First-principles data

Mo₃O₇F₂ (Amm2)
functional: DFT (r2SCAN)
computed energy band gap: 0.0 eV

Be₂SnSiP₄ (I4̄)
functional: G0W0 with spin-orbit coupling
computed energy band gap: 1.9 eV

Al₂BiSb (I4̄2d)
functional: r²SCAN+rVV10
computed energy band gap: 1.1 eV

Na9RhSi6O18 (Pc)
functional: hybrid DFT (HSE06)
computed energy band gap: 4.0 eV